4H-carborundum, N–N defect pair (N_i–N_C), h configuration on the C sublattice, M(q = +1) = 1 μ_B, M(q = 0) = 0 μ_B, with the q = +1 state metastable
functional: r2SCAN meta-GGA
remark: one charge would lose its carrier to a band; the carrier changes its orbital on the way; from an extrapolated curve; such barriers missed their lab check, and real ones can be far lower
classical h⁺ capture barrier (CCD curve crossing, q_initial = 0): 0.11 eV
Marcus barrier for valence-band hole capture by the 0 charge state: 0.12 eV

monoclinic hafnium(IV) oxide (P21/c), Fe in an interstitial position (Fe_i), total spin moment of 4 μB in the +2 charge state and 3 μB in the +1 charge state
functional: DD-r2SCAN
remark: such barriers missed their lab check, and real ones can be far lower
classical barrier for electron capture at charge state +2 (configuration-coordinate diagram): 0.69 eV
E_b (Marcus), electron capture, q = +2: 0.60 eV

alpha-aluminum(III) oxide (R-3c), H–Mg defect pair (H_i–Mg_Al), total spin moment of 2 μB in the +2 charge state and 1 μB in the +1 charge state
functional: HISS
remark: it has rearranged away from the named sites; one charge is never the lowest (negative U); such barriers missed their lab check, and real ones can be far lower
classical h⁺ capture barrier (CCD curve crossing, q_initial = +1): 0.06 eV
Marcus barrier for valence-band hole capture by the +1 charge state: 0.06 eV

wurtzite gallium mononitride, Sc–Li defect pair (Sc_Ga–Li_Ga), total spin moment of 2 μB in the 0 charge state and 1 μB in the -1 charge state
functional: HISS
remark: the spin is unsure; from an extrapolated curve; such barriers missed their lab check, and real ones can be far lower
classical barrier for electron capture at charge state 0 (configuration-coordinate diagram): 1.24 eV
classical h⁺ capture barrier (CCD curve crossing, q_initial = -1): 0.03 eV

monoclinic gallium sesquioxide, vacancy–N defect pair (V_Ga–N_O), Ga site with 4 O neighbours at a mean 1.84 Å and O site with 3 Ga neighbours at a mean 1.87 Å, magnetic moment 1 μ_B at q = +1 and 2 μ_B at q = 0, metastable configuration at q = +1
functional: HSE06 hybrid DFT
remark: it has rearranged away from the named sites; the same atoms are lower as another defect; one charge is never the lowest (negative U); one vibration describes it poorly; from an extrapolated curve; such barriers missed their lab check, and real ones can be far lower
classical barrier for electron capture at charge state +1 (configuration-coordinate diagram): 0.88 eV
E_b (Marcus), electron capture, q = +1: 0.23 eV

hafnium zirconate (HfZrO4) (Pc), N in an interstitial position (N_i), net magnetization 0 μB (q = +3), 1 μB (q = +2), metastable geometry for q = +2
functional: HSE06 hybrid DFT
remark: the carrier changes its orbital on the way; one vibration describes it poorly; the host also self-traps holes; such barriers missed their lab check, and real ones can be far lower
classical h⁺ capture barrier (CCD curve crossing, q_initial = +2): 0.07 eV

MgO (Fm-3m), Tc on Mg's site, net spin 3 μB at charge +2 and 2 μB at charge +1
functional: HISS
remark: the carrier changes its orbital on the way; from an extrapolated curve; such barriers missed their lab check, and real ones can be far lower
classical barrier for electron capture at charge state +2 (configuration-coordinate diagram): 2.06 eV

monoclinic zirconium(IV) oxide (P21/c), N at the O position (N_O), O site type: 3 × Zr at mean 2.09 Å, spin polarization 1 μB at q = 0 and 0 μB at q = -1, metastable minimum used for q = -1
functional: HSE06 hybrid DFT
remark: one charge is never the lowest (negative U); such barriers missed their lab check, and real ones can be far lower
classical barrier for electron capture at charge state 0 (configuration-coordinate diagram): 1.05 eV
E_b (Marcus), electron capture, q = 0: 0.95 eV

wurtzite aluminium nitride, Al on the N site (Al_N), total spin moment of 3 μB in the +1 charge state and 2 μB in the 0 charge state
functional: HISS
remark: the carrier changes its orbital on the way; from an extrapolated curve; such barriers missed their lab check, and real ones can be far lower
classical barrier for electron capture at charge state +1 (configuration-coordinate diagram): 1.04 eV

anatase titanium(IV) oxide (I41/amd), Co at the Ti position (Co_Ti), net magnetization 3 μB (q = +2), 2 μB (q = +1), metastable geometry for q = +1
functional: HSE06 hybrid DFT
remark: the same atoms are lower as another defect; the spin is unsure; the carrier changes its orbital on the way; the host also self-traps holes; from an extrapolated curve; such barriers missed their lab check, and real ones can be far lower
classical h⁺ capture barrier (CCD curve crossing, q_initial = +1): 0.00 eV

bixbyite diindium trioxide, As at the O position (As_O), total spin moment of 1 μB in the +2 charge state and 0 μB in the +1 charge state
functional: DD-r2SCAN
remark: it has rearranged away from the named sites; one charge is never the lowest (negative U); the host also self-traps holes; from an extrapolated curve; such barriers missed their lab check, and real ones can be far lower
classical h⁺ capture barrier (CCD curve crossing, q_initial = +1): 0.55 eV

diamond cubic elemental silicon, O–N defect pair (O_i–N_i), total spin moment of 0 μB in the +1 charge state and 1 μB in the 0 charge state
functional: r2SCAN meta-GGA
remark: one charge is never the lowest (negative U); one vibration describes it poorly; from an extrapolated curve; such barriers missed their lab check, and real ones can be far lower
classical barrier for electron capture at charge state +1 (configuration-coordinate diagram): 0.19 eV